formula	space group	system	theory	remark	result
adsorbate-free Ru(10-10) surface	-	ordered monolayer of the thiol C4H10S (R-SH → RS* + ½ H2, R = butyl)	optB88-vdW on rev-vdW-DF2 geometries	this kind of calculation missed its lab check	packing density with the lowest energy per molecule (out of 3.49 and 4.36) 4.36 molecules/nm²
gas-phase ligand exchange between Si(CH2CH3)3(CH3) and Zn(C2H5)2 to form Si(CH2CH3)4 and Zn(C2H5)(CH3)	-	-	transition-state theory with Eckart tunneling on PW6B95-D3(BJ)//ωB97X-D3(BJ)	not checked against measurements	log10 of the rate constant in cm³ molecule⁻¹ s⁻¹ (100 °C, high-pressure limit) -45.2; log10 of the rate constant in cm³ molecule⁻¹ s⁻¹ (200 °C, high-pressure limit) -39.3; log10 of the rate constant in cm³ molecule⁻¹ s⁻¹ (300 °C, high-pressure limit) -35.3; log10 of the rate constant in cm³ molecule⁻¹ s⁻¹ (400 °C, high-pressure limit) -32.6
clean (110) face of InSb	-	reaction PH2C(CH3)3(g) → PHC(CH3)3* + H* (dissociative adsorption; PHC(CH3)3 goes to the In atom and H to the Sb atom) at two bonded surface atoms (bare In and bare Sb), 1.80 nm² supercell	rev-vdW-DF2//r²SCAN+rVV10	not checked against measurements	adsorption energy before reaction (negative if bound) -0.87 eV; reaction energy (from the separated reactants to the product) -0.20 eV
In2O3 (amorphous)	-	O atom (bonded to 3 In; 3.80 Å from the defect) at an O vacancy with one H 2.5 Å away (charge -1; as H on metal; the missing O was bonded to 3 In; the metals nearest to the vacant site are In at 1.7 Å, In at 2.0 Å, In at 2.5 Å, In at 3.3 Å and In at 4.0 Å)	r²SCAN	such values missed their lab check; a learned potential made the glass; it may ionize in a larger cell; metals trap two of the electrons, and in HSE06 such forms are almost never as stable as charge +1	quadrupole coupling C_Q of ¹⁷O 4.36 MHz; field-gradient asymmetry η 0.39
the reaction cyclo[CH2CH2CH2CHCH]* → cyclo[CH2CH2CHCHCH]* + H* on Al-terminated Ni2Al3(10-11)	-	-	rev-vdW-DF2	not checked against measurements	reaction energy (each species adsorbed separately) -0.03 eV
Ti	P63/mmc	Ir on Ti's site at the I2 stacking fault on (0001)	r²SCAN	this method probably overstates the magnetism	magnetic moment of Ir (on the site nearest the fault plane) 0.00 μB
Ti(NMe2)4 adsorbed on Si(110), with one H on each top Si atom	-	0.80 intact molecules per nm²	r²SCAN+rVV10	-	shortest nonbonded distance from adsorbate H to surface Si 2.99 Å; largest change in Ti-N bond length on adsorption -0.018 Å
O vacancy near the interface of an amorphous HfO2 layer on a WSe2 monolayer	-	4-coordinated site (all Hf) in amorphous HfO2, 5.2 Å away from interface 1	TASK	one site in one model; shallow levels aren't counted; a nearby site is lower; a lower state of another sort isn't counted; a lower structure may be missing	stable charge with the Fermi level at the VBM of monolayer WSe2 2 e; stable charge with the Fermi level at the CBM of monolayer WSe2 0.00 e
AlTiN2	No. 141	P interstitial migration, in its stable configuration P displaces N and occupies its site, in the direction of fastest diffusion, which lies in the (001) plane	RPBE + harmonic transition-state theory on rescaled r²SCAN geometries and vibrations	not checked against measurements; the small cell strains the interstitial, raising its energy; the small cell strains the saddle, raising its energy; one saddle of the network is mostly a move of host atoms, with an assumed prefactor; most of the impurity would be trapped at vacancies, so a measured diffusivity would be lower	log10 of the diffusivity in m²/s (100 °C) -31.5; log10 of the diffusivity in m²/s (400 °C) -20.4; log10 of the diffusivity in m²/s (800 °C) -15.4; activation energy of diffusion (Arrhenius slope at 400 °C) 1.83 eV; log10 of the diffusion prefactor D0 in m²/s (400 °C) -6.8
CH3N(CH3)CH2CH2N* → CH3N(CH2)CH2CH2N* + H* on Co/Si-terminated CoSi2(110)	-	-	harmonic transition-state theory on optB88-vdW//rev-vdW-DF2	the same calculation in rev-vdW-DF2 missed its lab check on barriers	log10 of the forward rate constant in s⁻¹ (200 °C) 3.8; log10 of the forward rate constant in s⁻¹ (300 °C) 5.6; log10 of the forward rate constant in s⁻¹ (400 °C) 6.8; log10 of the backward rate constant in s⁻¹ (300 °C, per site at unit coverages) 6.7
monoclinic ZrO2(-111), hydroxylated with 2.3 nm⁻² terminal OH, 2.3 nm⁻² bridging OH and 2.3 nm⁻² H2O	-	reaction O-H* + Ti(OiPr)4 → O-Ti(OiPr)3* + iPrOH (first ligand exchange), 1.33 nm² supercell	HSE06-D3(BJ)//r²SCAN+rVV10	r2SCAN+rVV10 missed its lab check on barriers	activation barrier (from the adsorbed state) 0.79 eV; transition-state energy (relative to the separated reactants) -1.93 eV; reverse barrier (from the adsorbed products) 0.09 eV
clean p(2×2)-reconstructed Si0.5Ge0.5(100) surface with asymmetric dimers	-	surface Si atom (bonded to H, Si and 2 Ge; 0.5 Å below the adsorbate-free surface's top heavy atom) beside reacted AsH3 (split into AsH2 (on Si) and H (on Si)), adsorbate coverage of 0.82 per nm²	r²SCAN ΔSCF on r²SCAN+rVV10 geometries	its lab check passed, but had no case like this; one random arrangement of the alloy; other products may be lower	core-level Si 2p3/2 binding energy (from the vacuum level of the adsorbate-free surface, calibrated to one measured line) 104.34 eV; core-level Si 2p3/2 binding-energy shift (relative to the substrate's own line) 0.13 eV; initial-state part of the Si 2p3/2 shift (relative to the substrate's own line) -0.05 eV; final-state (screening) part of the Si 2p3/2 shift (relative to the substrate's own line) 0.18 eV
MgO	Fm-3m	B on Mg's site next to B on Mg's site, charge +1, spin 1/2, about C2 symmetry, nucleus: O with 1 B at 1.49 Å and 5 Mg at 2.10 to 2.38 Å, 1.49 Å from the atom with the most spin, mean of 2 alike	HSE06	this charge is never the stable one	principal ¹⁷O hyperfine value (smallest in size) -12.8 MHz; principal ¹⁷O hyperfine value (middle in size) -12.9 MHz; principal ¹⁷O hyperfine value (largest in size) -41.8 MHz; core-polarization part of the isotropic ¹⁷O hyperfine coupling 7.08 MHz
am-Ta2O5 with a surface OH concentration of 4.7 per nm²	-	C atom (in C5H16NSi, which has no bond to the surface; bonded to 3 H and N; C-N 1.49 Å) of reacted SiMe3(NMe2) (turned into C5H16NSi (with H from the slab, with no bond to the surface)), adsorbate coverage of 0.79 per nm²	HSE06 ΔSCF on r²SCAN+rVV10 geometries	not checked against measurements; one small patch, and a learned potential made the glass; the surface is metastable, as it has a lower form; other products may be lower	core-level C 1s binding-energy shift (relative to C bonded to 3 H and N in gaseous SiMe3(NMe2)) -0.08 eV
bare Mo(110)	-	surface Mo atom (bonded to 10 Mo, and to Cl and Al of the adsorbate; 0.1 Å above the adsorbate-free surface's top heavy atom; one of 2 alike) beside reacted AlMeCl2 (split into CH3Al (on Mo) and 2 × Cl (on Mo)), coverage 0.89 per nm²	r²SCAN on r²SCAN+rVV10 geometries	other products may be lower	Bader charge of Mo (ground state) -0.10 e; Bader charge of Mo (with the core hole, counting its charge) -0.53 e; range of the initial-state Mo 3d5/2 shifts over the like atoms (highest less lowest) 0.13 eV
one Cl atom on free-standing monolayer h-BN with a six-atom pore (one ring) whose 6 edge atoms are each terminated by one H	-	at the transition state for permeation	r²SCAN+rVV10	-	distance from the sheet's mid-plane 1.48 Å; Bader charge of Cl -0.40 e; magnetic moment in the PAW sphere of Cl 0.34 μB; shortest distance from the guest Cl to the sheet's H 1.93 Å; shortest distance from the guest Cl to the sheet's B 2.44 Å; largest displacement of an atom of the sheet 2.34 Å